Calculated properties

compound, space group, system, method, remark, result
amorphous In-Ga-Zn oxide (In:Ga:Zn = 1:3:2), -, "Ga atom (bonded to 4 O; 3.10 Å from the defect) at an O vacancy (charge +2; the missing O was bonded to 2 Ga; nearest metals Ga at 1.6 Å, Ga at 2.7 Å, Zn at 2.8 Å, Ga at 3.1 Å and In at 3.5 Å)", r2SCAN, "such values missed their lab check; a learned potential made the glass; includes a lasting rearrangement of the glass; the sign means little, as η is near 1", gallium-71 quadrupolar coupling C_Q -12.4 MHz; quadrupole asymmetry parameter η 0.99
wurtzite ZnO, P63mc, "complex of Ag substituting for Zn and Si substituting for Zn (Ag_{Zn}–Si_{Zn}), ground-state configuration in each charge state", DD-r2SCAN, not checked against measurements, "relaxation volume in charge state +1 with the Fermi level at the valence band maximum 5.5 Å^3; trace of the relaxation volume tensor for q = +1, EF at the CBM 8.0 Å^3; linear strain dependence of the formation energy under in-plane biaxial tension on (001), defect charge +1, Fermi level pinned at the valence band edge -79 meV/%; minimum ∂E_form/∂ε over orientations, uniaxial tension along [100] with lateral relaxation, charge state +1, Fermi level at Ev -41 meV/%; maximum strain derivative of the defect formation energy over orientations, uniaxial tension along [100], charge state +1, Fermi level at the VBM -11 meV/%"
reactant complex of the gas-phase reaction HfCp2Cl2 + cyclo[OSiH2OSiH2] → Hf(OSiH2OSiH2(cyclo[CHCHCHCHCH]))CpCl2, -, singlet; second reactant: a molecular model of a siloxane ring of two Si; surface modeled: silica, ωB97M-V//ωB97X-D3(BJ), not checked against measurements, "H_rel (298 K, separated reactants as zero) -54.4 kJ/mol"
the transition state in the aqueous oxidation of the Si-H bond of SiH3-H by H2SO5, -, "3 further explicit waters, etchant at 1 mol/L, its parts already together, one-step oxidation; at this point: Si-O forms, H-O forms, Si-H breaks, O-O breaks and 2 H transfers", ωB97M-V/SMD//B3LYP-D4, "probably too high, as this functional overestimates saddles with a long O-O bond", Wiberg bond order between the central Si and the leaving H 0.59; IAO charge on the central Si atom 0.68 e; intrinsic atomic orbital (IAO) charge of the departing hydrogen -0.01 e; WBI of the forming Si–O bond 0.12
amorphous InGaO_x (In/Ga = 1/5), -, "O atom (bonded to 1 In and 2 Ga; 3.43 Å from the defect) at an O vacancy holding one H (charge -1; as H on metal; the missing O was bonded to 1 In and 2 Ga; nearest metals Ga at 1.6 Å, Ga at 2.0 Å, In at 2.2 Å, Ga at 3.3 Å and Ga at 3.3 Å)", HSE06 on r2SCAN geometries, "such values missed their lab check; a learned potential made the glass; metals trap two of the electrons, and in HSE06 such forms are almost never as stable as charge +1", ¹⁷O C_Q 3.51 MHz
amorphous In-Zn oxide (In:Zn = 1:1), -, "In atom (bonded to 6 O; 3.89 Å from the defect) at an O vacancy (charge +2; the missing O was bonded to 1 In and 3 Zn; nearest metals In at 1.9 Å, Zn at 2.2 Å, Zn at 2.6 Å, Zn at 3.0 Å and Zn at 3.3 Å)", HSE06 on r2SCAN geometries, "such values missed their lab check, which had only other elements; a learned potential made the glass; includes a lasting rearrangement of the glass", QCC C_Q for In-115 303 MHz
CuAu-I ordered InGaAs2, P-4m2, "complex of Be substituting for Ga and an As vacancy defect (Be_{Ga}–Vac_{As}), In and Ga in alternate (001) planes (the real alloy is mostly random), charge 0, Cs symmetry, local vibrational mode: the 3rd highest of 3", PBEsol at r2SCAN's lattice, -, "harmonic vibrational frequency (64-site supercell, single k-point) 281 1/cm"
added carbon atom in amorphous W64B20N16, -, "mean over sampled cells, zero-point vibrations neglected", RPBE on rescaled r2SCAN geometries, "not checked against measurements; a cell of the glass isn't fully settled; the settled glass's own saddles weren't calculated, which makes the barrier unsure; an unconverged hop may be higher; for H in metallic glasses such barriers are mostly above the measured ones; a learned potential made the glass", "solution energy plus diffusion barrier per atom, from diamond 2.21 eV"